DFT results

Task: estimate the PBEsol result for Ge<sub>2</sub>HfSi [P-4m2, No. 115].
Answer: DOS within ~0.2 eV of E<sub>F</sub> 0.539 states/eV per atom and average electron speed at the Fermi level 3.137 10⁵ m/s

Task: estimate the AM05 result for K<sub>2</sub>O<sub>2</sub>Sn [Immm, No. 71] (constrained to the K<sub>2</sub>ZnO<sub>2</sub> lattice).
Answer: DOS within ~0.2 eV of E<sub>F</sub> 0.432 states/eV per atom

Task: estimate the PBEsol result for BaMoO<sub>3</sub> [Pm-3m, No. 221] (constrained to the BaPbO<sub>3</sub> lattice).
Answer: DOS within ~0.2 eV of E<sub>F</sub> 0.517 states/eV per atom

Task: estimate the r2SCAN+rVV10 result for Co<sub>3</sub>Ru<sub>3</sub>Ta<sub>2</sub> [Pmmm, No. 47].
Answer: DOS within ~0.2 eV of E<sub>F</sub> 0.973 states/eV per atom